Simulation summary

Na3Co(CO3)2Cl (Fd-3)
functional: HSE
ion-clamped dielectric constant: 2.45
index of refraction: 1.56
birefringence δ: 0.000
below-gap reflectance: 0.048
electronic dipole polarizability: 13.3 Å³ per formula unit

orthorhombic ruthenium ditelluride
functional: r²SCAN
ion-clamped dielectric constant: 17.7
ionic contribution to the dielectric constant: 6.33
index of refraction: 4.21
birefringence δ: 0.434
below-gap reflectance: 0.379
electronic dipole polarizability: 14.0 Å³ per formula unit

BaV2F12 (C2)
functional: r²SCAN and r²SCAN+rVV10
ion-clamped dielectric constant: 2.50
ionic contribution to the dielectric constant: 3.24
index of refraction: 1.58
birefringence δ: 0.007
below-gap reflectance: 0.051
electronic dipole polarizability: 16.7 Å³ per formula unit

Li10N3Br (P-6m2)
functional: r²SCAN
remark: has imaginary modes
ion-clamped dielectric constant: 4.48
index of refraction: 2.12
birefringence δ: 0.024
below-gap reflectance: 0.128
electronic dipole polarizability: 23.2 Å³ per formula unit
highest polar LO phonon frequency: 749 cm^-1

Ba4HfRu3O12 (R-3m)
functional: r²SCAN and PBEsol+U
ion-clamped dielectric constant: 9.52
index of refraction: 3.08
birefringence δ: 1.257
electronic dipole polarizability: 49.4 Å³ per formula unit

Mg2Ti3O8 (C2/m)
functional: r²SCAN
ion-clamped dielectric constant: 4.60
ionic contribution to the dielectric constant: 34.6
index of refraction: 2.14
birefringence δ: 0.376
below-gap reflectance: 0.132
electronic dipole polarizability: 18.3 Å³ per formula unit

BaAg2O4 (I41/a)
functional: r²SCAN
ion-clamped dielectric constant: 7.00
ionic contribution to the dielectric constant: 4.31
index of refraction: 2.64
birefringence δ: 0.572
below-gap reflectance: 0.204
electronic dipole polarizability: 16.8 Å³ per formula unit

SrScO(BO3) (Pnma)
functional: r²SCAN
ion-clamped dielectric constant: 3.31
ionic contribution to the dielectric constant: 8.89
index of refraction: 1.82
birefringence δ: 0.028
below-gap reflectance: 0.085
electronic dipole polarizability: 9.11 Å³ per formula unit